Computed values

Task: estimate the r²SCAN result for La₃Pt₂Zn₂Si₄ (Immm).
Answer: shear modulus 52.8 GPa, Young's modulus 135 GPa, Poisson ratio 0.28, density 7.70 g/cm³, hydrostatic bulk modulus 101 GPa and universal anisotropy index 0.07

Task: estimate the r²SCAN result for Ca10Sn6F (I-42m).
Answer: shear modulus 25.0 GPa, Young's modulus 61.6 GPa, Poisson ratio 0.23, density 3.74 g/cm³, hydrostatic bulk modulus 37.6 GPa and universal anisotropy index 0.49

Task: estimate the r2SCAN+rVV10 result for BaBS₃ (P1).
Answer: shear modulus 10.5 GPa, Young's modulus 26.8 GPa, Poisson ratio 0.28, density 3.23 g/cm³, hydrostatic bulk modulus 13.4 GPa and universal anisotropy index 4.1

Q: What does r²SCAN give for MgAg₃Al₂ (P6₃/mmc)?
A: The shear modulus is 19.9 GPa, the Young's modulus is 55.2 GPa, the Poisson ratio is 0.39, the density is 6.48 g/cm³, the hydrostatic bulk modulus is 76.4 GPa and the universal anisotropy index is 2.4.

Task: estimate the r²SCAN result for ordered BaSr₁.₅Ca₀.₅MgSi₂O₈ (P3m1).
Answer: shear modulus 65.9 GPa, Young's modulus 165 GPa, Poisson ratio 0.25, density 4.56 g/cm³, hydrostatic bulk modulus 111 GPa and universal anisotropy index 0.28

Q: What does r²SCAN give for MoTeO6 (R-3)?
A: The shear modulus is 104 GPa, the Young's modulus is 216 GPa, the Poisson ratio is 0.04, the density is 5.49 g/cm³, the hydrostatic bulk modulus is 67.6 GPa and the universal anisotropy index is 2.3.

Task: estimate the r²SCAN result for Mg₆In₂Ga (P6̄2m).
Answer: shear modulus 21.3 GPa, Young's modulus 55.5 GPa, Poisson ratio 0.31, density 3.78 g/cm³, hydrostatic bulk modulus 46.5 GPa and universal anisotropy index 0.39

Task: estimate the r²SCAN result for TiV₂Mo₆ (C2/m).
Answer: shear modulus 86.3 GPa, Young's modulus 231 GPa, Poisson ratio 0.34, density 8.88 g/cm³, hydrostatic bulk modulus 235 GPa and universal anisotropy index 0.65

Q: What does r²SCAN give for ScMg₂Pd₂Zn₂ (C2/m)?
A: The shear modulus is 28.7 GPa, the Young's modulus is 77.6 GPa, the Poisson ratio is 0.35, the density is 6.23 g/cm³, the hydrostatic bulk modulus is 86.3 GPa and the universal anisotropy index is 5.3.

Task: estimate the r²SCAN result for LaMg11Ag (C2/m).
Answer: shear modulus 31.2 GPa, Young's modulus 75.6 GPa, Poisson ratio 0.21, density 2.82 g/cm³, hydrostatic bulk modulus 43.4 GPa and universal anisotropy index 0.22

Task: estimate the r²SCAN result for ZrAgAu2 (Pmmn).
Answer: shear modulus 41.5 GPa, Young's modulus 114 GPa, Poisson ratio 0.37, density 13.5 g/cm³, hydrostatic bulk modulus 144 GPa and universal anisotropy index 0.90

Task: estimate the r²SCAN result for TaNb₂B₄ (Immm).
Answer: shear modulus 217 GPa, Young's modulus 522 GPa, Poisson ratio 0.20, density 9.35 g/cm³, hydrostatic bulk modulus 291 GPa and universal anisotropy index 0.09

Q: What does r²SCAN give for Zr₃Nb₂Ga₃ (P6₃/mcm)?
A: The shear modulus is 80.8 GPa, the Young's modulus is 202 GPa, the Poisson ratio is 0.25, the density is 7.35 g/cm³, the hydrostatic bulk modulus is 136 GPa and the universal anisotropy index is 0.03.

Task: estimate the r²SCAN result for LaYAu₂Ge₂ (P3m1).
Answer: shear modulus 46.1 GPa, Young's modulus 119 GPa, Poisson ratio 0.29, density 9.48 g/cm³, hydrostatic bulk modulus 88.2 GPa and universal anisotropy index 0.41

Task: estimate the r²SCAN result for Ca₃Pd₃Ga₈ (Immm).
Answer: shear modulus 46.2 GPa, Young's modulus 115 GPa, Poisson ratio 0.25, density 6.36 g/cm³, hydrostatic bulk modulus 75.9 GPa and universal anisotropy index 0.12

Task: estimate the r²SCAN result for Sr₃Ni₂Ga₃ (C2/m).
Answer: shear modulus 23.8 GPa, Young's modulus 60.0 GPa, Poisson ratio 0.26, density 5.03 g/cm³, hydrostatic bulk modulus 41.0 GPa and universal anisotropy index 0.86